r2SCAN+DMFT at 600 K with a fixed double counting, paramagnetic predicts that Fe3Ni2Cu3 in P4/mmm (double counting: fixed, bands: r2scan, kelvin: 600) has a charge gap of the paramagnetic DMFT solution of 0.0 eV.

PBEsol+DMFT at 600 K with a fixed double counting, paramagnetic gives quaternary Heusler VCoRuSi (double counting: fixed, bands: pbesol, kelvin: 600) a charge gap of the paramagnetic DMFT solution of 0.0 eV, a max. long-lived local moment mz (DMFT, PM phase) of 1.05 Bohr magnetons and a largest unscreened (instantaneous) local moment along one axis within DMFT of 1.83 Bohr magnetons.